DFT-PBEsol run on Al3P2As (Imm2), (010) surface, 17.6 Å film finished: E_surf = 0.98 J/m^2
RPBE run on cubic IrCoAl2 (110) (Fm-3m), 4.1 Å film (remark: doubtful: it includes the strain energy of another functional's geometry) finished: E_surf = 1.94 J/m^2